Computed values

With r2SCAN, we obtain for the 119Sn Mössbauer spectrum of ScRh6Sn4 (#187) a mean isomer shift δ with respect to CaSnO3 or SnO2 of 1.55 mm/s.
Calculations on Ga10Si2O19 (Cmc21) with r2SCAN yield a ΔH_f of -2.18 eV atom⁻¹.
Calculations on AcOBr (actinium oxybromide) (#129) with r2SCAN yield a number of electrons in occupied 4p states per Br atom of 5.3 and an occupied Br 4p band centre relative to the VBM of -1.54 eV.
Calculations on ScMnGa2 (#63) with r2SCAN yield a slope of ln(magnetic moment) vs. ln(volume) of 0.74 and a bulk modulus under hydrostatic loading of 89.4 GPa.
Calculations on LiRuF6 (#148) with r2SCAN yield a net magnetization of 0.00 μB per atom.
With r2SCAN+rVV10, we obtain for Cs2AtBr7 (#139) a ΔH_f of -0.90 eV atom⁻¹.
With r2SCAN, we obtain for CeCd2 (#191) a m(Ce) of 1.23 μ_B.
With r2SCAN, we obtain for Gd2O2Se (gadolinium oxyselenide) (#194) a separation of the two highest valence bands in the VBM spin channel of 0.00 eV.
Calculations on MgPdAuGa (#216) with r2SCAN yield a number of electrons in occupied 4d states per Pd atom of 9.5, a mean energy of the filled palladium 4d states measured from the Fermi level of -3.20 eV, a number of electrons in occupied 5d states per Au atom of 9.7, a mean energy of the filled gold 5d states measured from the Fermi level of -5.44 eV, a number of electrons in occupied 4s states per Ga atom of 1.4 and a mean energy of the filled gallium 4s states measured from the Fermi level of -7.10 eV.
With r2SCAN, we obtain for Mo2Cr3B2 (C2/m) a net magnetization of 0.00 μB per atom.
With r2SCAN, we obtain for HgBeS2 (#115) an electron effective mass in the ab plane of 0.19 m_0 and a m_e* along c of 0.25 m_0.
Calculations on Ba2SbTeSe5 (#36) with r2SCAN+rVV10 yield a mean net atomic charge of Ba from Bader analysis of 1.48 e, a mean net atomic charge of Sb from Bader analysis of 0.97 e, a mean net atomic charge of Te from Bader analysis of 0.40 e and a mean net atomic charge of Se from Bader analysis of -0.87 e.